Calculated properties

Q: What does r2SCAN+rVV10 give for the reaction AsHC(CH3)3* → AsH* + H* + CH2C(CH3)2(g) (β-hydride elimination; the group's β H atom goes to a surface Ge atom that is three or more bonds from its site) at the two atoms of one dimer (Ge-AsHC(CH3)3 and Ge-H) on otherwise clean 1 ML Ge/Si(001)-(2×1) (2.36 nm² slab cell)?
A: The length of the new H-Ge bond in the product is 1.54 Å.